Simulation summary

amorphous 3:2:1 indium-gallium-zinc oxide, In atom (bonded to 6 O; 3.79 Å from the defect) at interstitial H (charge +1; as a hydroxyl; nearest metals Ga at 2.5 Å, In at 2.6 Å, In at 2.7 Å, In at 2.8 Å and In at 2.8 Å) / LAK on r2SCAN geometries (remark: such values missed their lab check, which had only other elements; a learned potential made the glass) / ¹¹⁵In C_Q 167 MHz